Computed values

DFT-r2SCAN predicts that Ti8Nb2Ir (space group C2/m) has an average volume of titanium atoms by Bader partitioning of 13.5 Å^3, an average volume of niobium atoms by Bader partitioning of 24.1 Å^3 and an average volume of iridium atoms by Bader partitioning of 29.5 Å^3. DFT-r2SCAN gives SrRuO3 (space group Cmcm) an average volume of strontium atoms by Bader partitioning of 14.7 Å^3, an average volume of ruthenium atoms by Bader partitioning of 11.0 Å^3 and an average volume of oxygen atoms by Bader partitioning of 11.7 Å^3. r2SCAN+rVV10 gives Ba2Pt3AgBi4 (space group P-4m2) an average volume of barium atoms by Bader partitioning of 27.0 Å^3, an average volume of platinum atoms by Bader partitioning of 27.3 Å^3, an average volume of silver atoms by Bader partitioning of 22.0 Å^3 and an average volume of bismuth atoms by Bader partitioning of 26.8 Å^3. DFT-r2SCAN predicts that tetragonal PdFeZr$_{4}$ (space group P4/mcc) has an average volume of zirconium atoms by Bader partitioning of 18.8 Å^3, an average volume of iron atoms by Bader partitioning of 19.9 Å^3 and an average volume of palladium atoms by Bader partitioning of 22.4 Å^3. r2SCAN+rVV10 predicts that monoclinic InTl$_{2}$P$_{2}$S$_{7}$ (space group C2/m) has an average volume of thallium atoms by Bader partitioning of 29.8 Å^3, an average volume of indium atoms by Bader partitioning of 15.2 Å^3, an average volume of phosphorus atoms by Bader partitioning of 10.6 Å^3 and an average volume of sulfur atoms by Bader partitioning of 28.6 Å^3. DFT-r2SCAN gives Zr4AlN2 (space group Cmcm) an average volume of zirconium atoms by Bader partitioning of 15.3 Å^3, an average volume of aluminum atoms by Bader partitioning of 23.8 Å^3 and an average volume of nitrogen atoms by Bader partitioning of 13.0 Å^3. DFT-r2SCAN predicts that Tb5Ge3C (space group P63/mcm) has an average volume of terbium atoms by Bader partitioning of 18.1 Å^3, an average volume of germanium atoms by Bader partitioning of 32.3 Å^3 and an average volume of carbon atoms by Bader partitioning of 17.1 Å^3. r2SCAN+rVV10 predicts that Fr3YS3 (space group C2/m) has an average volume of francium atoms by Bader partitioning of 46.0 Å^3, an average volume of yttrium atoms by Bader partitioning of 17.1 Å^3 and an average volume of sulfur atoms by Bader partitioning of 42.8 Å^3. DFT-r2SCAN gives monoclinic CrMnKSe$_{3}$ (space group P2$_{1}$/m) an average volume of potassium atoms by Bader partitioning of 22.0 Å^3, an average volume of manganese atoms by Bader partitioning of 13.2 Å^3, an average volume of chromium atoms by Bader partitioning of 11.2 Å^3 and an average volume of selenium atoms by Bader partitioning of 33.1 Å^3. r2SCAN+U+rVV10 predicts that tetragonal MoMnO$_{4}$ (space group I$\bar{4}$) has an average volume of manganese atoms by Bader partitioning of 13.0 Å^3, an average volume of molybdenum atoms by Bader partitioning of 11.5 Å^3 and an average volume of oxygen atoms by Bader partitioning of 19.9 Å^3. DFT-r2SCAN gives Ti2Rh6H (space group Fm-3m) an average volume of titanium atoms by Bader partitioning of 9.0 Å^3, an average volume of rhodium atoms by Bader partitioning of 15.6 Å^3 and an average volume of hydrogen atoms by Bader partitioning of 2.3 Å^3. DFT-r2SCAN gives tetragonal PaSrNa$_{2}$F$_{8}$ (space group I$\bar{4}$m2) an average volume of sodium atoms by Bader partitioning of 8.5 Å^3, an average volume of strontium atoms by Bader partitioning of 15.9 Å^3, an average volume of protactinium atoms by Bader partitioning of 16.6 Å^3 and an average volume of fluorine atoms by Bader partitioning of 15.5 Å^3. DFT-r2SCAN gives monoclinic UBa$_{3}$O$_{6}$ (space group P2$_{1}$/c) an average volume of barium atoms by Bader partitioning of 24.7 Å^3, an average volume of uranium atoms by Bader partitioning of 14.2 Å^3 and an average volume of oxygen atoms by Bader partitioning of 16.2 Å^3. r2SCAN+rVV10 gives monoclinic La$_{4}$Sb$_{2}$AsP (space group P2/m) an average volume of lanthanum atoms by Bader partitioning of 23.6 Å^3, an average volume of antimony atoms by Bader partitioning of 43.1 Å^3, an average volume of arsenic atoms by Bader partitioning of 36.6 Å^3 and an average volume of phosphorus atoms by Bader partitioning of 35.1 Å^3. DFT-r2SCAN gives Pd3Pb2S2 (space group R-3m) an average volume of palladium atoms by Bader partitioning of 18.0 Å^3, an average volume of lead atoms by Bader partitioning of 23.6 Å^3 and an average volume of sulfur atoms by Bader partitioning of 22.2 Å^3. r2SCAN+U predicts that monoclinic TiAl$_{2}$La$_{3}$O$_{9}$ (space group C2/m) has an average volume of lanthanum atoms by Bader partitioning of 17.2 Å^3, an average volume of aluminum atoms by Bader partitioning of 3.0 Å^3, an average volume of titanium atoms by Bader partitioning of 7.2 Å^3 and an average volume of oxygen atoms by Bader partitioning of 11.7 Å^3. DFT-r2SCAN predicts that orthorhombic GaNi$_{3}$Y$_{4}$ (space group Pmm2) has an average volume of yttrium atoms by Bader partitioning of 17.2 Å^3, an average volume of nickel atoms by Bader partitioning of 24.0 Å^3 and an average volume of gallium atoms by Bader partitioning of 26.6 Å^3. DFT-r2SCAN gives orthorhombic AgNiMg$_{4}$La$_{2}$ (space group Amm2) an average volume of lanthanum atoms by Bader partitioning of 27.8 Å^3, an average volume of magnesium atoms by Bader partitioning of 13.5 Å^3, an average volume of nickel atoms by Bader partitioning of 39.8 Å^3 and an average volume of silver atoms by Bader partitioning of 41.7 Å^3. DFT-r2SCAN predicts that orthorhombic Li$_{2}$B$_{2}$S$_{5}$ (space group Cmcm) has an average volume of lithium atoms by Bader partitioning of 4.2 Å^3, an average volume of boron atoms by Bader partitioning of 4.0 Å^3 and an average volume of sulfur atoms by Bader partitioning of 32.3 Å^3. r2SCAN+rVV10 gives orthorhombic K$_{8}$As$_{2}$Se (space group Immm) an average volume of potassium atoms by Bader partitioning of 24.2 Å^3, an average volume of arsenic atoms by Bader partitioning of 59.1 Å^3 and an average volume of selenium atoms by Bader partitioning of 55.8 Å^3. DFT-r2SCAN predicts that tetragonal IrMgY$_{2}$ (space group P4/mmm) has an average volume of yttrium atoms by Bader partitioning of 17.6 Å^3, an average volume of magnesium atoms by Bader partitioning of 27.6 Å^3 and an average volume of iridium atoms by Bader partitioning of 33.1 Å^3. DFT-r2SCAN predicts that Nb6PtGa (space group I4/mmm) has an average volume of niobium atoms by Bader partitioning of 16.4 Å^3, an average volume of platinum atoms by Bader partitioning of 22.6 Å^3 and an average volume of gallium atoms by Bader partitioning of 16.9 Å^3. DFT-r2SCAN predicts that hexagonal Ga$_{3}$CaBa$_{3}$ (space group P6$_{3}$/mmc) has an average volume of barium atoms by Bader partitioning of 32.6 Å^3, an average volume of calcium atoms by Bader partitioning of 21.6 Å^3 and an average volume of gallium atoms by Bader partitioning of 39.2 Å^3. DFT-r2SCAN gives monoclinic In$_{2}$TlRb$_{3}$O$_{6}$ (space group C2/m) an average volume of rubidium atoms by Bader partitioning of 21.6 Å^3, an average volume of thallium atoms by Bader partitioning of 16.5 Å^3, an average volume of indium atoms by Bader partitioning of 12.5 Å^3 and an average volume of oxygen atoms by Bader partitioning of 14.2 Å^3. DFT-r2SCAN gives trigonal Ti$_{4}$La$_{4}$BaO$_{15}$ (space group P$\bar{3}$c1) an average volume of barium atoms by Bader partitioning of 19.8 Å^3, an average volume of lanthanum atoms by Bader partitioning of 17.4 Å^3, an average volume of titanium atoms by Bader partitioning of 6.9 Å^3 and an average volume of oxygen atoms by Bader partitioning of 12.1 Å^3. DFT-r2SCAN gives Au6Sn2Si (space group P21/c) an average volume of gold atoms by Bader partitioning of 21.5 Å^3, an average volume of tin atoms by Bader partitioning of 20.8 Å^3 and an average volume of silicon atoms by Bader partitioning of 11.2 Å^3. DFT-r2SCAN predicts that Sr13Al6Ge8O (space group C2/m) has an average volume of strontium atoms by Bader partitioning of 21.6 Å^3, an average volume of aluminum atoms by Bader partitioning of 21.0 Å^3, an average volume of germanium atoms by Bader partitioning of 46.9 Å^3 and an average volume of oxygen atoms by Bader partitioning of 16.8 Å^3. DFT-r2SCAN gives Ni9AlSb2 (space group P4/mmm) an average volume of nickel atoms by Bader partitioning of 11.9 Å^3, an average volume of aluminum atoms by Bader partitioning of 5.5 Å^3 and an average volume of antimony atoms by Bader partitioning of 15.8 Å^3. r2SCAN+rVV10 gives trigonal ScLi$_{2}$Cs$_{3}$Br$_{8}$ (space group P$\bar{3}$m1) an average volume of cesium atoms by Bader partitioning of 40.0 Å^3, an average volume of lithium atoms by Bader partitioning of 3.8 Å^3, an average volume of scandium atoms by Bader partitioning of 10.3 Å^3 and an average volume of bromine atoms by Bader partitioning of 43.6 Å^3. r2SCAN+U predicts that CaZn3V4O12 (space group P-1) has an average volume of calcium atoms by Bader partitioning of 10.9 Å^3, an average volume of zinc atoms by Bader partitioning of 9.2 Å^3, an average volume of vanadium atoms by Bader partitioning of 6.7 Å^3 and an average volume of oxygen atoms by Bader partitioning of 11.1 Å^3. DFT-r2SCAN gives VFe4Ir15 (space group P4/mmm) an average volume of vanadium atoms by Bader partitioning of 8.3 Å^3, an average volume of iron atoms by Bader partitioning of 9.0 Å^3 and an average volume of iridium atoms by Bader partitioning of 15.4 Å^3. DFT-r2SCAN gives monoclinic Tl$_{2}$RbSbO$_{4}$ (space group Cm) an average volume of rubidium atoms by Bader partitioning of 27.1 Å^3, an average volume of thallium atoms by Bader partitioning of 33.5 Å^3, an average volume of antimony atoms by Bader partitioning of 13.8 Å^3 and an average volume of oxygen atoms by Bader partitioning of 18.1 Å^3.